DFT-HSE06 predicts that Na10Pd5S9O (space group P1) (far pair) has a d<sub>min</sub>(O–O) of 4.621 Å.
DFT-r2SCAN predicts that trigonal Ga<sub>12</sub>Al<sub>6</sub>O<sub>2</sub>N<sub>13</sub>As<sub>3</sub> (space group P31m, #157) (middle dopant–dopant configuration) has a d<sub>min</sub>(O–O) of 4.901 Å.
DFT-r2SCAN gives monoclinic Sc<sub>4</sub>In<sub>2</sub>Al<sub>2</sub>ON<sub>7</sub> (space group Cm, #8) (middle dopant–dopant configuration) a d<sub>min</sub>(O–O) of 3.280 Å.